Computed values

reaction Zr(N(CH3)2)4* → Zr(N(CH3)2)3* + N(CH3)2* on Al-terminated D023-ZrAl3(110) by rev-vdW-DF2 → transition-state Zr–N bond length for the bond being broken 3.24 Å, abs(ν_imag) at the TS, rigid slab 43 cm-1, q_Bader(ads) at the TS -1.16 e, zero-point energy contribution to the forward activation barrier -0.03 eV